First-principles data

I-42d AgAlSe2(110) on Fmmm Rb2P3(001) | r²SCAN+rVV10 | interface separation energy: 0.40 J m-2 | shortest interatomic distance across the interface: 3.24 Å | potential step due to the interface dipole: 3.32 eV
CoAl (110)/CrB-type TaB (111) | r²SCAN+rVV10 | work of interfacial separation per unit area: 4.24 J m-2 | effective work of adhesion min(W$_{sep}$, 2γ_metal): 4.24 J m-2 | Young's contact angle: 54 deg | interfacial distance: 1.74 Å
orthorhombic LiC (101) covered by hexagonal MgB$_{2}$ (10$\bar{1}$0) | r²SCAN+rVV10 (remark: this method failed a lab check: work of separation) | interface separation energy: 2.03 J m-2
tetragonal InGaSb$_{2}$ (001) [zincblende (100)] covered by cubic YSb (100) | r²SCAN+rVV10 (remark: this method failed a lab check: work of separation) | interface separation energy: 1.09 J m-2
tetragonal Sr$_{2}$ZnN$_{2}$ (001) covered by cubic TiW (100) [bcc (100)] | r²SCAN+rVV10 (remark: this method failed a lab check: work of separation) | interface separation energy: 2.02 J m-2
tetragonal RuO$_{2}$ (101) covered by hexagonal Nb$_{2}$AlC (0001) | r²SCAN+rVV10 | interface separation energy: 5.23 J m-2 | shortest interatomic distance across the interface: 2.00 Å | contact potential: -0.49 eV
P-4m2 InGaP2(100) [zincblende (110)] on R-3m RbTmS2(10-14) | r²SCAN+rVV10 | interface separation energy: 0.64 J m-2 | shortest interatomic distance across the interface: 2.63 Å | potential step due to the interface dipole: 1.57 eV
cubic BaZrO$_{3}$ (100) covered by cubic SnTe (100) | r²SCAN+rVV10 | interface separation energy: 0.62 J m-2 | shortest interatomic distance across the interface: 2.18 Å | potential step due to the interface dipole: 1.17 eV
tetragonal ZnGeAs$_{2}$ (101) covered by cubic GeTe (110) | r²SCAN+rVV10 | interface separation energy: 0.50 J m-2 | shortest interatomic distance across the interface: 2.58 Å
Bi(0001) on ZnF2(100) (rutile structure) | r²SCAN+rVV10 (remark: this method failed a lab check: a work of adhesion's change between two substrates) | work of interfacial separation per unit area: 0.25 J m-2 | effective work of adhesion min(W$_{sep}$, 2γ_metal): 0.25 J m-2 | Young's contact angle: 101 deg
F-43m BAs(110) on P42/mnm ZnSb2O6(101) | r²SCAN+rVV10 | interface separation energy: 1.99 J m-2 | shortest interatomic distance across the interface: 1.39 Å | potential step due to the interface dipole: -0.84 eV
cubic BAs (100) covered by tetragonal Ba$_{2}$SnO$_{4}$ (001) | r²SCAN+rVV10 | interface separation energy: 1.20 J m-2 | shortest interatomic distance across the interface: 1.32 Å | potential step due to the interface dipole: -3.99 eV
hexagonal CuAlO$_{2}$ (10$\bar{1}$0) covered by monoclinic Ca$_{3}$WO$_{6}$ (001) | r²SCAN+rVV10 | interface separation energy: 1.18 J m-2 | shortest interatomic distance across the interface: 1.90 Å | potential step due to the interface dipole: -1.08 eV
tetragonal Zr$_{3}$Te (100) covered by tetragonal NbP (101) | r²SCAN+rVV10 | interface separation energy: 3.52 J m-2 | shortest interatomic distance across the interface: 2.45 Å | contact potential: 2.46 eV
rhombohedral Al$_{2}$O$_{3}$ (01$\bar{1}$2) covered by orthorhombic AlInN$_{2}$ (010) [wurtzite (10-10)] | r²SCAN+rVV10 | interface separation energy: 1.27 J m-2 | shortest interatomic distance across the interface: 2.02 Å | potential step due to the interface dipole: -0.46 eV
rhombohedral RbSmO$_{2}$ (10$\bar{1}$4) covered by monoclinic SrBi$_{2}$O$_{4}$ (100) | r²SCAN+rVV10 | interface separation energy: 0.46 J m-2 | shortest interatomic distance across the interface: 2.64 Å | potential step due to the interface dipole: 0.47 eV